Crystal	Symmetry	System	Method	Result
Hf2Ti2C3	C2/m	-	DFT-r2SCAN	atomic volume 13.0 Å³ per atom
ScAlGe	Cmcm	-	DFT-r2SCAN	calculated band gap 0.00 eV
Ba<sub>3</sub>Ge<sub>2</sub>S<sub>7</sub>	P2<sub>1</sub>/c, #14	-	r²SCAN+rVV10	elastic shear modulus 18 GPa; Young's modulus E 46 GPa
alpha-Ti<sub>2</sub>Se	-	-	r²SCAN+rVV10	ρ<sub>calc</sub> 6.01 g cm⁻³; energy relative to competing phases -26 meV/atom; cohesion energy 5.14 eV per atom; DOS at the Fermi level 0.64 per eV per atom
Ag<sub>2</sub>GeTeS<sub>2</sub>	Imm2, #44	-	DFT-r2SCAN	elastic shear modulus 14 GPa; Young's modulus E 38 GPa
indium ruthenium oxide (InRuO<sub>4</sub>)	P2/c, #13	neutral point defect Va<sub>O</sub>, O-rich	DFT-r2SCAN	formation energy E<sub>f</sub> 3.44 eV
Si<sub>2</sub>N<sub>3</sub>H	Cmc2<sub>1</sub>, #36	-	DFT-HSE06	calculated E<sub>g</sub> (direct) 6.90 eV
CaSiP<sub>2</sub>	P4<sub>1</sub>2<sub>1</sub>2, #92	gap: HSE06, wavelength: 589, thickness: 500	r²SCAN with independent particles and HSE06's gap, at long wavelengths	static refractive index in the independent-particle approximation 2.92; static birefringence Δn (IPA) 0.029